hybrid DFT (HSE06) gives platinum(II) iodide (Pnnm, #58) a calculated least direct gap of 2.46 eV.
hybrid DFT (HSE06) predicts that ordered Mg0.75Hg0.25Te (P-4m2, #115) has a calculated least direct gap of 2.08 eV.